First-principles data

crystal	system	method	remark	A_iso(¹⁷⁷Hf) [MHz]	¹⁷⁷Hf anisotropic hyperfine parameter b (A∥ = a + 2b) [MHz]
ferroelectric orthorhombic HfO₂	Al substituting for Hf adjacent to an O vacancy defect, charge +2, spin 1/2, on the O site with 4 Hf at a mean 2.18 Å, about C1 symmetry, nucleus: Hf with 7 O at 2.01 to 2.32 Å, 2.32 Å from the atom with the most spin	hybrid DFT (HSE06)	the electron may be partly the host's own; the isotropic part lacks core polarization	-7.05	0.28